Simulation summary

compound, symmetry, case, method, result, measured
Cd5Se4Te, I4/m, -, r2SCAN, atomic volume 24.0 A^3/atom, -
3R-MoS2, R3m, +2% uniaxial strain along [1-100], PBE0, calculated lowest direct band-gap energy E_dir 2.904 eV, -
GeO2, "Pnma, No. 62", -, MS-B86bl, heat of formation -1.49 eV atom⁻¹, GeO2 (phase not stated): formation enthalpy = -580 kJ/mol (298 K)
BaAg2GeSi, Fmm2, -, HSE12s, calculated energy band gap 0.00 eV, -
K2NiF4-type Ca2SiO4, -, +1% biaxial strain in the (100) plane, HSE06, calculated lowest direct band-gap energy E_dir 6.922 eV; energy relative to the unstrained structure 1.906 meV per atom; average in-plane stress (tensile positive) 3.185 GPa, -
AuPtCa2P2, "P-6m2, No. 187", +4.5% biaxial strain in the (001) plane, r2SCAN, atomic volume 21.6 A^3/atom, -
Mo3V2, "R-3m, No. 166", -, LDA+SOC, calculated energy band gap 0.00 eV, -
AlAsO4, "P2/c, No. 13", -, AM05, calculated energy band gap 2.80 eV, -
SrSnF6, P312, +5.4% shear strain between [11-20] and [1-100], r2SCAN, calculated lowest direct band-gap energy E_dir 6.597 eV, -
Zn2AgCa, "R3m, No. 160", -, PBEsol, bulk modulus B 45 GPa, -
Al2InScN4, "R3m, No. 160", +1.5% biaxial strain in the (0001) plane, r2SCAN, energy relative to the unstrained structure 7.433 meV per atom; average in-plane stress (tensile positive) 7.930 GPa, -
CdLiPTe4, "I-4, No. 82", "-2.4% uniaxial strain along [110], other dimensions held", PBEsol, calculated energy band gap 0.39 eV, -
HgZnGe2Bi4, "I-4, No. 82", -, r2SCAN+SOC, average DOS within approximately ±0.2 eV of the Fermi level 0.137 states/eV per atom, -
Ag2B2SeTe3, "C2, No. 5", -1.5% biaxial strain in the (001) plane, r2SCAN0, calculated energy band gap 2.49 eV, -
As2S2Se, "R-3m, No. 166", -, TASK, calculated lowest direct band-gap energy E_dir 1.364 eV, -
NbTaN2, "Pmm2, No. 25", -, r2SCAN+SOC, heat of formation -1.30 eV atom⁻¹, -